Crystal, System, Theory, Remark, Cl 2p3/2 core-level shift (CLS) from the line of Cl bound to Si in gas-phase SiHCl₃ [eV], Initial-state component of the Cl 2p3/2 binding energy shift with respect to Cl bound to Si in gaseous SiHCl₃ [eV], Final-state component ΔE_final of the Cl 2p3/2 shift from Cl bonded to Si in SiHCl₃ gas [eV]
hydroxylated m-ZrO₂(1̄11) at a bridging OH coverage of 4.5 nm⁻², "Cl atom (in Cl2HSi; bonded to Si, and to Zr of the surface) of reacted SiHCl3 (split into Cl2HSi (on O and Zr) and Cl (on Zr)), coverage 0.75 per nm²", r2SCAN ΔSCF on r2SCAN+rVV10 geometries, not checked against measurements; other products may be lower, -2.79, -1.18, -1.61